We ran r2SCAN on Sr₂Ga₃Si₄ in C2/m, No. 12 and found that its formation energy per atom is -0.33 eV atom⁻¹.

We ran HSE06 on Cd6BeCoCr16S32 in R3m and found that its theoretical band-gap energy is 2.05 eV.